First-principles data

Formula; Space group; Case; Method; Remark; Result
KMgCuTe2; P2/c, no. 13; -; r²SCAN; doubtful: it includes the strain energy of another functional's geometry; formation energy -0.80 eV/atom
Ru2BC; P-6m2, no. 187; -; GGA-PBEsol; -; formation energy 0.07 eV/atom
POF; P21; +3.6% uniaxial strain along [001]; SG4; doubtful: the cell may not be fully relaxed; computed band gap 4.04 eV
1T-TiSeS; P3m1; -; HSE06; doubtful; computed band gap 0.26 eV